First-principles data

Calculations on Ga3Al3PSb5 (P3m1) with PET-MAD-S 1.6 (machine-learned potential) yield a V/N of 27.6 Å3/atom.
With LDA, we obtain for ordered Ga$_{1.5}$Al$_{0.5}$O$_{3}$ (Cm) ((001) in-plane biaxial strain of -0.5%) a m$_{e}$* of 0.28 m_0.
With MACE-MPA-0+D3(BJ) (machine-learned potential), we obtain for ordered Sn$_{0.5}$Si$_{0.5}$O$_{2}$ (P2$_{1}$) ((001) in-plane biaxial strain of +1%) an E$_{strain}$ of 0.402 meV/atom and an average in-plane normal stress (+ tensile, − compressive) of 0.360 GPa.
Calculations on Li$_{2}$ClF (P4/mmm) with LDA yield a V/N of 12.1 Å3/atom.
Calculations on TaSn (P$\bar{3}$m1) with PET-OMat-S (machine-learned potential) yield a V/N of 24.6 Å3/atom.
Calculations on Ba$_{3}$Fe$_{2}$O$_{6}$ (I4/mmm) with PBE yield a total magnetic moment per atom of 0.79 Bohr magnetons per atom.
Calculations on HfReS2Te2 (Imm2) with PBE yield a near-Fermi-level density of states (DOS, window half-width ≈ 0.4 eV) of 0.469 states/eV per atom.
Calculations on ordered AlTe$_{0.25}$Se$_{0.5}$S$_{0.25}$ (P3) ((0001) in-plane biaxial strain of +1%) with PBE+D3(BJ) yield a cell parameter a of 6.582 Å, a unit-cell parameter c of 16.37 Å, a mass per unit volume of 3.452 g/cm3, an average nearest-neighbor distance of 2.441 Å, a d$_{min}$(S–first shell) of 2.304 Å and a longest S–neighbour distance in the first coordination sphere of 2.346 Å.
With PET-MAD-S 1.6 (machine-learned potential), we obtain for ordered AlP$_{0.5}$As$_{0.5}$ (P$\bar{4}$m2) a G$_{H}$ of 43.64 GPa, a modulus of elasticity (Hill average) of 109.2 GPa, a C11 of 139.8 GPa, a C12 of 26.08 GPa, a C13 of 53.89 GPa and a C33 of 111.9 GPa.
Calculations on Na2TaNbO6 (R3) (-1.5% biaxial strain in the (0001) plane) with SevenNet-0+D3(BJ) (machine-learned potential) yield an E$_{strain}$ of 4.007 meV/atom and an average in-plane normal stress (+ tensile, − compressive) of -3.546 GPa.
Calculations on CdMnS2 (R3m) with PBEsol (remark: not the ground state) yield a ΔE$_{f}$ of -0.56 eV/atom.
Calculations on ordered Mg$_{0.875}$Zn$_{0.125}$O (Cmmm) (uniaxially strained by -2.25% along [100]) with PBE yield a m$_{e}$* of 0.35 m_0.